First-principles data

We ran transition-state theory on r²SCAN+rVV10 on tricarbonyl(1,3-cyclohexadiene)ruthenium adsorbed on a full inhibitor layer of butanethiol (bound by BuSH → C4H9S* + ½ H2; 6.1 per nm²), less one molecule per cell, on bare Cu(111) slab (1.48 nm² surface unit cell, gas-phase pressure of 10 Pa) (remark: not checked against measurements; with estimated vibrations) and found that its log10 of the equilibrium fractional coverage by the intact molecule at 250 °C, ignoring reactions is -9.2.

We ran transition-state theory on rev-vdW-DF2//r²SCAN+rVV10 on Mo(CO)6 adsorbed on a full inhibitor layer of benzotriazole (bound by benzotriazole → C6H4N3* + ½ H2; 5.0 per nm²), less one molecule per cell, on clean TiN(100) (1.78 nm² surface unit cell, gas-phase pressure of 10 Pa) (remark: not checked against measurements; with estimated vibrations) and found that its log10 of the equilibrium fractional coverage by the intact molecule at 250 °C, ignoring reactions is -10.3.

When tetrakis(dimethylamido)hafnium adsorbed on a full inhibitor layer of bis(dimethylamino)dimethylsilane (bound by SiMe2(NMe2)2 → SiC4H12N* + C2H6N*; 1.3 per nm²), less one molecule per cell, on clean distorted cubic-phase TaN(100) (1.54 nm² surface unit cell, gas-phase pressure of 10 Pa) is calculated with transition-state theory on optB88-vdW//r²SCAN+rVV10 (remark: not checked against measurements; its electronic state is in doubt; the ideal slab's distortion is peculiar to this cell; with estimated vibrations), the log10 of the equilibrium fractional coverage by the intact molecule at 250 °C, ignoring reactions is 0.0.

When H2 adsorbed on surface-methylated a-SiO₂ mimicking SiOCH (per nm²: 2.8 Si-CH₃, 1.4 OH) with O-WCl₄* grafted by reaction of WCl₅ at O-H* (byproduct HCl) (1.45 nm² surface unit cell, gas-phase pressure of 10 Pa) is calculated with transition-state theory on optB88-vdW//r²SCAN+rVV10 (remark: not checked against measurements; one patch of a glass that a learned potential made; the reference surface relaxed to a lower form; the slab may have a lower form), the log10 of the equilibrium fractional coverage by the intact molecule at 250 °C, ignoring reactions is -6.8.